Calculated properties

Formula  Space group  System  Functional  Remark  Atomic volume [A^3/atom]
hexagonal Bi1 Pb1 Rb1  P63mc  -  SevenNet-0 (machine-learned potential)  -  45.3
monoclinic Cd1 S1 Sn1 Te1  P21/m  -  PBEsol  -  25.1
orthorhombic Al1 Hf3 N1  Cmcm  -  r²SCAN  -  16.6
monoclinic Al2 Cl2 S1 Se1  Pm  -  PBEsol+D3(BJ)  -  23.2
cubic Au1 Fe1  Pm-3m  -  EAM (force field)  not the ground state  13.7
monoclinic C6 I2 N4 Se2  P21/c  at 6 GPa  rVV10  -  14.4
Mo4CrW5Co2  C2/m  -  PBEsol  -  14.7
monoclinic Ag4 In2 Sb1 Sn1  Pm  -  MACE-MPA-0 (machine-learned potential)  doubtful: it relaxed to a cell whose proportions differ from the given one's by over 8%  22.5